Calculated properties

Cl on O's site in amorphous In-Ga-Zn oxide (In:Ga:Zn = 1:1:4), Fermi level at the conduction band minimum, against ½Cl2 and ½O2 / HSE06 (relaxed in HSE06) (remark: a learned potential made the glass; not checked against measurements) / std. dev. of formation energy over sites, q = +1: 0.75 eV